Simulation summary

Formula & Space group & Theory & Result & measured \\
\hline
rhombohedral AcNaTe2 & No. 166 & HSE06 & calculated lowest direct bandgap 2.92 eV; calculated band gap including spin-orbit coupling 1.99 eV & - \\
monoclinic In2Lu4Se7 & No. 11 & HSE06 & calculated lowest direct bandgap 1.20 eV & - \\
monoclinic AlGaMg3BaGe2O10Cl2 & No. 4 & HSE06 & calculated lowest direct bandgap 5.86 eV; crystallographic density Dx 4.12 g cm⁻³; decomposition energy ΔEd (compound minus competing phases) 34 meV per atom & - \\
BeAl2O4 & Pnma & HSE06 & calculated lowest direct bandgap 8.38 eV & band gap = 9.0 eV (chrysoberyl, single crystal) \\